r²SCAN gives TiCrSi3C5 (space group P3m1, #156) (biaxial ε∥ = -1%, (0001) plane) a highest spin moment of any atom of 1.915 μ_B, an elastic strain energy of 3.311 meV/atom and a mean in-plane stress (negative in compression) of -4.846 GPa.
PET-OMat-S (machine-learned potential) gives ZnNiPtHf (space group F-43m, #216) (biaxial ε∥ = +1%, (111) plane) (remark: without LO-TO splitting) a highest optical phonon frequency at Γ of 173 1/cm.
r²SCAN predicts that PdRb2F3Br (space group Amm2, #38) has a lowest zone-center optical phonon frequency (negative if imaginary) of 45.33 1/cm, a ⟨ε∞⟩ of 2.669 and a directionally averaged long-wavelength refractive index of 1.634.
r²SCAN predicts that Heusler Fe2VSi (at a pressure of 7.5 GPa) has a lowest zone-center optical phonon frequency (negative if imaginary) of 262.9 1/cm.
LAK gives ordered AlP0.2Sb0.8 (space group I-4, #82) (biaxial ε∥ = -2.4%, (001) plane) a computed smallest direct gap of 1.891 eV.
M08-HX gives Li2KAs (space group R3m, #160) a computed band gap of 2.21 eV.
r²SCAN gives CaAg2GeS4 (space group I222) (remark: without LO-TO splitting) a highest optical phonon frequency at Γ of 386 1/cm.
r²SCAN predicts that Pb2CaF6 (space group Immm, #71) (using the SrPb2F6 cell parameters) has an average nearest-neighbor distance of 2.457 angstrom and a ⟨d⟩ from the Ca site to its 8 NNs of 2.451 angstrom.
GGA-PBEsol gives Sn3Pb3S4Se2 (space group P3m1, #156) an arithmetic mean of the Voigt and Reuss shear moduli of 32.09 GPa, an E_Hill of 81.33 GPa, an elastic constant C11 of 99.10 GPa, an elastic constant C12 of 30.06 GPa, an elastic constant C13 of 45.61 GPa and an elastic constant C33 of 83.38 GPa.
GGA-PBEsol predicts that ordered In0.75Ga0.25P0.5Sb0.5 (space group Pmm2, #25) has a bulk elastic modulus of 55 GPa.
WC gives BaSrCuAg (space group F-43m) a cell volume per atom of 27.6 Å³ per atom.
r²SCAN predicts that ordered BaSn0.5Ge0.5O3 (space group P2_1, #4) has a ⟨ε∞⟩ of 3.263 and a directionally averaged long-wavelength refractive index of 1.806.
r²SCAN gives rhombohedral BiAlO3 (space group R3c) (+2.4% biaxial strain in the (11-20) plane) a cell volume per atom of 11.6 Å³ per atom.
r²SCAN+SOC predicts that PbTl2HgCl4 (space group C2/m, #12) (biaxial ε∥ = -3%, (100) plane) has a cell volume per atom of 30.4 Å³ per atom.
r²SCAN gives InScY2O (space group P4/mmm, #123) a heat of formation of -1.60 eV/atom.
PET-OMat-S (machine-learned potential) gives V4Ni (space group C2/m) (-1.5% biaxial strain in the (001) plane) an elastic strain energy of 3.610 meV/atom and a mean in-plane stress (negative in compression) of -2.959 GPa.